Computed values

According to DFT-PBEsol, Sc5CNCl7 (No. 8) (intermediate pair configuration) has a mean density of states in a window of roughly ±0.4 eV centred on EF of 0.233 states/eV per atom and a pair binding energy (negative = bound) of -0.088 eV.
At the DFT (LDA) level, a Pt dopant on a Pd site (site 4 of 4) in Ni3Pd4Co7 (No. 156) (with 25% platinum) shows a mean density of states in a window of roughly ±0.4 eV centred on EF of 1.406 states/eV per atom, a spin polarization ratio near the Fermi energy of -25.00 %, a net magnetic moment of the simulation cell (spin only) of 12.72 μB and a maximum site-projected spin moment of 1.749 μB.
At the DFT-PBEsol level, a Cd dopant on a Zn site (site 1 of 3) in Zn11Ca (No. 141) (1/22 substitution) shows a mean density of states in a window of roughly ±0.4 eV centred on EF of 0.196 states/eV per atom.
According to DFT-PBEsol, a neutral Co vacancy (12-fold site) in Zr4Co7Ge3Si3 (R3m) (34-atom cell) (remark: doubtful: the average over energy may be far from the value at the Fermi level itself, and can even change the other way) has a mean density of states in a window of roughly ±0.4 eV centred on EF of 0.527 states/eV per atom.
At the HISS level, Mg3Zn2 (C2/m) shows a mean density of states in a window of roughly ±0.4 eV centred on EF of 0.252 states/eV per atom.
At the DFT-r2SCAN level, Sc3Cu2Al (P4/mmm) shows a mean density of states in a window of roughly ±0.4 eV centred on EF of 0.637 states/eV per atom.
At the DFT-r2SCAN level, a neutral Ti-on-V antisite in TiV4Mo3 (P4/mmm) (32-atom cell) shows a mean density of states in a window of roughly ±0.4 eV centred on EF of 1.214 states/eV per atom.
At the r2SCAN+SOC level, the neutral Sn self-interstitial in Sn4TaTi (No. 140) (cell size N_atoms = 24) shows a mean density of states in a window of roughly ±0.4 eV centred on EF of 0.484 states/eV per atom.
At the WC level, a Sb dopant on a Bi site in Bi2Pt (No. 164) (with 16.7% antimony) shows a mean density of states in a window of roughly ±0.4 eV centred on EF of 0.554 states/eV per atom.
According to DFT-r2SCAN, neutral H at an interstitial site in ordered Zr0.75Ti0.25N (No. 139) (cell size N_atoms = 32) has a mean density of states in a window of roughly ±0.4 eV centred on EF of 0.376 states/eV per atom.
At the DFT-HSE06 level, a neutral Pd vacancy in La3PdGe3 (Imm2) (35-atom cell) shows a mean density of states in a window of roughly ±0.4 eV centred on EF of 0.574 states/eV per atom.
At the DFT-r2SCAN level, neutral H at an interstitial site in ZnNiPt2 (No. 123) (cell size N_atoms = 32) shows a mean density of states in a window of roughly ±0.4 eV centred on EF of 0.611 states/eV per atom, a spin polarization ratio near the Fermi energy of -40.27 %, a net magnetic moment of the simulation cell (spin only) of 9.458 μB and a maximum site-projected spin moment of 0.894 μB.